SiH3F_ads on molybdenum (321) by rev-vdW-DF2 (remark: some starts fell apart, so it may be short-lived) → minimum adsorbate–surface Si–Mo distance 2.47 angstrom, minimum adsorbate–surface H–Mo distance 1.81 angstrom, r(F–Si) within the adsorbate 1.61 angstrom, largest Si-H bond length inside the adsorbate 1.78 angstrom